Calculated properties

Ba10YBi9O30 (P-1)
functional: DFT (r2SCAN)
main component Vzz of the EFG tensor at Y: 1.06 ×10²¹ V/m²
quadrupole asymmetry parameter for yttrium: 0.71

GaV4Te4Se4 (F-43m)
functional: DFT (r2SCAN)
E_hull: 36 meV/atom
cohesive energy: 3.86 eV atom⁻¹
theoretical density: 5.88 g/cm³
formation enthalpy with spin-orbit coupling: -0.727 eV atom⁻¹

LaMg2Cu2 (C2/m)
functional: DFT (r2SCAN)
remark: metallic, and in good metals electrons carry most of the heat
B/G ratio: 2.38
P-wave velocity VP: 4.26 km/s
transverse elastic wave velocity vt: 2.21 km/s
vm: 2.48 km/s
Debye temp.: 264 K
minimum phonon thermal conductivity: 0.62 W/(m K)

FeAl2B2 (#127)
functional: DFT (r2SCAN)
wavelength of the reflectance dip: 530 nm
dip reflectance: 40 %

C7H7Cl2NO2S (#2)
functional: r²SCAN+rVV10
electron effective mass along a direction 21° from [11−1]: 1.1 mₑ
electron effective mass along a direction 25° from [1−11]: 1.8 mₑ
electron effective mass along a direction 22° from [011]: 11 mₑ

Cs2Mn(CO3)2 (#166)
functional: r²SCAN+U shifted to the HSE06 gap
long-wavelength limit of the optical refractive index n∞: 1.67
optical dielectric constant: 2.80
RI at 589 nm: 1.69
static electronic birefringence: 0.147
birefringence (λ = 589 nm): 0.156
Abbe number (νd): 53

Pd2PbBi (Cm)
functional: DFT (r2SCAN)
electron occupation of the 6s subshell per bismuth atom: 1.8
Bi 6s-band center vs. EF (occupied states): -10.90 eV
electron occupation of the 6p subshell per bismuth atom: 3.0
Bi 6p-band center vs. EF (occupied states): -3.33 eV

CeY2PuO8 (#47)
functional: DFT (r2SCAN)
me* along a: 4.6 mₑ
effective mass of electrons along the crystallographic c axis: 5.9 mₑ